crystal	space group	functional	remark	magnetic moment [μB per atom]
orthorhombic Pd3Al2	Pnma	DFT (r2SCAN)	-	0.00
trigonal Sc3As2Se	P-3m1	r2SCAN+rVV10	-	0.00
orthorhombic TmRhAl	Pnma	DFT (r2SCAN)	4f moments left out	0.00
Pd13Sn9	P3121	DFT (r2SCAN)	-	0.00
YAlSe3	Pm	DFT (r2SCAN)	-	0.00
TiCrC2	R-3m	r2SCAN+rVV10	the magnetic order is undecided	0.00
c-Na3PSe4	-	r2SCAN+rVV10	-	0.00
tetragonal Cd4TeSeS2	I-42m	r2SCAN+rVV10	-	0.00
trigonal UV2O6	P-31m	DFT (r2SCAN)	-	0.44
ZrVO4	P2/c	r2SCAN+U	-	0.00
trigonal NaBaAgH4	P3m1	DFT (r2SCAN)	-	0.00
TiRuSi	Ima2	DFT (r2SCAN)	-	0.00
Sc6Ni5Ru	Cmmm	DFT (r2SCAN)	-	0.00
Pd7Ag2	P-31m	r2SCAN+rVV10	the magnetic order is undecided	0.14
LaPtSi2	Cmcm	DFT (r2SCAN)	-	0.00
orthorhombic La5RuSn2	Pbam	r2SCAN+rVV10	-	0.00